Computed values

We ran r²SCAN on diffusion of interstitial fluorine in sapphire (Al2O3) (path: the lowest for long-range travel within one plane, charge +1) (remark: a rival form or path lies close; not checked against measurements) and found that its Em(ΔV/V0 = -1.5%, hydrostatic strain) is 1.886 eV, its Em(ΔV/V0 = +1.5%, hydrostatic strain) is 1.943 eV, its diffusion barrier at -2% equibiaxial strain in the (001) plane is 1.822 eV, its diffusion barrier at +2% equibiaxial strain in the (001) plane is 2.016 eV, its migration energy at -1% strain under uniaxial stress along [100], most favorable orientation is 1.896 eV and its migration energy at +1% strain under uniaxial stress along [100], most favorable orientation is 1.922 eV.
We ran r²SCAN on diffusion of interstitial sodium in β-Ga2O3 (path: the lowest for long-range travel along one line, charge +1) (remark: not checked against measurements) and found that its Em(ΔV/V0 = -1.5%, hydrostatic strain) is 0.416 eV, its Em(ΔV/V0 = +1.5%, hydrostatic strain) is 0.375 eV, its diffusion barrier at -2% equibiaxial strain in the (001) plane is 0.408 eV, its diffusion barrier at +2% equibiaxial strain in the (001) plane is 0.372 eV, its migration energy at -1% strain under uniaxial stress along [100] is 0.427 eV and its migration energy at +1% strain under uniaxial stress along [100] is 0.363 eV.
We ran r²SCAN on diffusion of interstitial hydrogen in ferroelectric orthorhombic HfO2 (path: the lowest for long-range travel along one line, charge -1) (remark: not checked against measurements) and found that its Em(ΔV/V0 = -1.5%, hydrostatic strain) is 0.766 eV, its Em(ΔV/V0 = +1.5%, hydrostatic strain) is 0.853 eV, its diffusion barrier at -2% equibiaxial strain in the (001) plane is 0.587 eV, its diffusion barrier at +2% equibiaxial strain in the (001) plane is 1.050 eV, its migration energy at -1% strain under uniaxial stress along [100] is 0.817 eV and its migration energy at +1% strain under uniaxial stress along [100] is 0.808 eV.
We ran r²SCAN on vacancy-assisted diffusion of substitutional nitrogen on carbon sites in zinc-blende SiC (path: the lowest for long-range travel, charge +1) (remark: a rival form or path lies close; not checked against measurements) and found that its Em(ΔV/V0 = -1.5%, hydrostatic strain) is 4.076 eV, its Em(ΔV/V0 = +1.5%, hydrostatic strain) is 4.007 eV, its Em at -2% biaxial (001) in-plane strain, most favourable orientation is 3.895 eV, its Em at +2% biaxial (001) in-plane strain, most favourable orientation is 3.760 eV, its migration energy at -1% strain under uniaxial stress along [110], most favorable orientation is 3.999 eV and its migration energy at +1% strain under uniaxial stress along [110], most favorable orientation is 3.963 eV.
When Si migration by the vacancy mechanism in Mo [Im-3m] (path: the lowest for long-range travel, on Mo's site, paired with a vacancy of Mo) is calculated with PBEsol (remark: a rival form or path lies close; this method missed its lab check), the Em(ΔV/V0 = -1.5%, hydrostatic strain) is 1.290 eV, the Em(ΔV/V0 = +1.5%, hydrostatic strain) is 1.309 eV, the Em at -2% biaxial (110) in-plane strain, most favourable orientation is 1.151 eV, the Em at +2% biaxial (110) in-plane strain, most favourable orientation is 1.186 eV, the migration energy at -1% strain under uniaxial stress along [100], most favorable orientation is 1.279 eV and the migration energy at +1% strain under uniaxial stress along [100], most favorable orientation is 1.280 eV.
We ran PBEsol on Cu migration by the vacancy mechanism in fluorite-type CoSi2 [Fm-3m] (path: the lowest for long-range travel, on Co's site, paired with a vacancy of Co) (remark: a rival form or path lies close; not checked against measurements) and found that its Em(ΔV/V0 = -1.5%, hydrostatic strain) is 2.521 eV, its Em(ΔV/V0 = +1.5%, hydrostatic strain) is 2.372 eV, its Em at -2% biaxial (001) in-plane strain, most favourable orientation is 2.525 eV, its Em at +2% biaxial (001) in-plane strain, most favourable orientation is 2.386 eV, its migration energy at -1% strain under uniaxial stress along [100], most favorable orientation is 2.461 eV and its migration energy at +1% strain under uniaxial stress along [100], most favorable orientation is 2.429 eV.
We ran r²SCAN on Be migration by the vacancy mechanism in bixbyite In2O3 [Ia-3] (path: the lowest for long-range travel, on In's site, paired with a vacancy of In, charge -4) (remark: the pair may not be bound; a rival form or path lies close; not checked against measurements) and found that its Em(ΔV/V0 = -1.5%, hydrostatic strain) is 2.002 eV, its Em(ΔV/V0 = +1.5%, hydrostatic strain) is 1.974 eV, its Em at -2% biaxial (001) in-plane strain, most favourable orientation is 1.789 eV, its Em at +2% biaxial (001) in-plane strain, most favourable orientation is 1.839 eV, its migration energy at -1% strain under uniaxial stress along [110], most favorable orientation is 2.004 eV and its migration energy at +1% strain under uniaxial stress along [110], most favorable orientation is 1.961 eV.
We ran r²SCAN on Ga migration by the vacancy mechanism in diamond cubic Si [Fd-3m] (path: the lowest for long-range travel, on Si's site, paired with a vacancy of Si, charge -1) (remark: this method missed its lab check) and found that its Em(ΔV/V0 = -1.5%, hydrostatic strain) is 1.054 eV, its Em(ΔV/V0 = +1.5%, hydrostatic strain) is 1.309 eV, its Em at +2% biaxial (001) in-plane strain, most favourable orientation is 1.382 eV, its migration energy at -1% strain under uniaxial stress along [110], most favorable orientation is 1.085 eV and its migration energy at +1% strain under uniaxial stress along [110], most favorable orientation is 1.185 eV.
When diffusion of interstitial beryllium in wurtzite GaN [#186] (path: the lowest for long-range travel within one plane, charge +2) is calculated with r²SCAN (remark: a rival form or path lies close; not checked against measurements), the Em(ΔV/V0 = -1.5%, hydrostatic strain) is 0.808 eV, the Em(ΔV/V0 = +1.5%, hydrostatic strain) is 0.827 eV, the diffusion barrier at -2% equibiaxial strain in the (001) plane is 0.791 eV, the diffusion barrier at +2% equibiaxial strain in the (001) plane is 0.870 eV, the migration energy at -1% strain under uniaxial stress along [100], most favorable orientation is 0.808 eV and the migration energy at +1% strain under uniaxial stress along [100], most favorable orientation is 0.824 eV.
When diffusion of interstitial cobalt in diamond (C) (path: the lowest for long-range travel, charge 0) is calculated with r²SCAN (remark: a rival form or path lies close; this method missed its lab check), the Em(ΔV/V0 = -1.5%, hydrostatic strain) is 0.382 eV, the Em(ΔV/V0 = +1.5%, hydrostatic strain) is 0.437 eV, the Em at -2% biaxial (001) in-plane strain, most favourable orientation is 0.292 eV, the Em at +2% biaxial (001) in-plane strain, most favourable orientation is 0.425 eV, the migration energy at -1% strain under uniaxial stress along [110], most favorable orientation is 0.290 eV and the migration energy at +1% strain under uniaxial stress along [110], most favorable orientation is 0.304 eV.